Calculated properties

Y2ZnPd3 (R-3m) | r2SCAN meta-GGA | density of states within about 0.2 eV of the Fermi energy 0.506 states/eV per atom | isotropic shear modulus μ (Hill approximation) 42.39 GPa | E_Hill 113.3 GPa | C11 188.0 GPa | C12 70.31 GPa | C13 79.42 GPa
orthorhombic BaCdPt2In (#22) | r2SCAN meta-GGA | unit-cell parameter a 6.341 Å | unit-cell parameter b 6.342 Å | unit-cell parameter c 11.94 Å | theoretical density 10.44 g cm⁻³ | average nearest-neighbor distance 2.869 Å